First-principles data

Within ωB97M-V//r²SCAN+rVV10, clean GaSb(110) with adsorbed O2 (coverage 0.63 per nm², intact) (remark: the same calculation in r2SCAN+rVV10 missed its lab check; a bond of the surface opens) is found to have a ΔE_ads (negative means binding) of -1.18 eV.

Measurements on Ni2Si (Pnma) find a work function of 4.94 eV. Within DFT (r2SCAN), orthorhombic Ni2Si(001) [Pnma] (Co2Si-type structure, axes b < a < c, 21.0 Å slab, relaxed in the 1×1 cell, cut between atomic planes 0.63 Å apart, with Ni outermost on both sides) is found to have an electron work function of 4.71 eV.

the transition state of the gas-phase oxidative addition Pt(CH3)2(CO) + SiH2Cl2 → Pt(SiH2Cl)(CH3)2Cl(CO) (singlet path) was studied in ωB97X-D3(BJ), where its abs(ν_imag) equals 79 1/cm and its net Hirshfeld charge on the first reactant moiety equals 0.08 e.

Within hybrid DFT (HSE06), Si+Ce co-substituted ZrO2 with the tetragonal P42/nmc structure (cation-site fractions: 3.12% Si, 3.12% Ce) (stress-free, one quasi-random Zr30SiCeO64 cell) (remark: the same calculation in r2SCAN+rVV10 missed its lab check) is found to have a ⟨ε^S⟩, static relative permittivity of 45.5, a lowest eigenvalue of the clamped static dielectric tensor of 20.6, an ε2^S (static, ε1^S ≤ ε2^S ≤ ε3^S, principal values) of 56.3 and a largest principal static dielectric constant at fixed strain of 59.5.